a-HfO2 (6.7 OH/nm²) after dissociative adsorption of WCl5 into WCl4* and Cl*, reaction WCl4* + H2 → WHCl3* + HCl, 1.19 nm² cell, gas at 10 Pa; transition-state theory on HSE06-D3(BJ)//r²SCAN+rVV10 (remark: not checked against measurements; one patch of a glass that a learned potential made); base-10 logarithm of the per-site net rate in s⁻¹ at 150 °C, assuming no competing reactions: -12.1; base-10 logarithm of the per-site net rate in s⁻¹ at 250 °C, assuming no competing reactions: -9.3; base-10 logarithm of the per-site net rate in s⁻¹ at 350 °C, assuming no competing reactions: -7.4; base-10 logarithm of the per-site net rate in s⁻¹ at 450 °C, assuming no competing reactions: -6.0
TiN(111) ending in a complete oxygen layer at the would-be nitrogen sites, with every third O atom bonded to H, dimethylbis(methylcyclopentadienyl)hafnium adsorbed, 1.62 nm² cell; transition-state theory on r²SCAN+rVV10 (remark: not checked against measurements); Ea(molecular desorption, 250 °C) in the Arrhenius rate law: 0.96 eV; log10 of the prefactor of molecular desorption in s⁻¹ at 250 °C: 17.5; log10 k_des (k_des in s⁻¹) for desorption of the intact molecule at 150 °C: 6.0; log10 k_des (k_des in s⁻¹) for desorption of the intact molecule at 250 °C: 8.2; log10 k_des (k_des in s⁻¹) for desorption of the intact molecule at 350 °C: 9.7; log10 k_des (k_des in s⁻¹) for desorption of the intact molecule at 450 °C: 10.7